AlMoSi(0001) [P3₂12], 11.0 Å thick | DFT-LDA | density of states within about 0.2 eV of the Fermi level: 0.656 states/eV per atom